Calculated properties

Calculations on V_As + F near the Al2O3/In0.5Ga0.5As(001) interface with cation termination (7.9 Å deep in In0.5Ga0.5As, from interface 1 at its cation-terminated top (001) face bordering Al2O3) with HSE06 (remark: one site in one model; this method missed its lab check) yield an isotropic part of the 115In hyperfine tensor at the atom with the largest spin, charge state +1 of 1873.1 MHz.